| crystal | theory | remark | E_TS − E_IS, with the adsorbed reactant as initial state [eV] |
|---|---|---|---|
| the reaction Al(CH3)3Cl* → Al(CH3)3* + Cl* on Al/Cu-terminated θ-CuAl2(101) | r2SCAN+rVV10//rev-vdW-DF2 | the same calculation in rev-vdW-DF2 missed its lab check; only an estimate, as no saddle converged | 0.17 |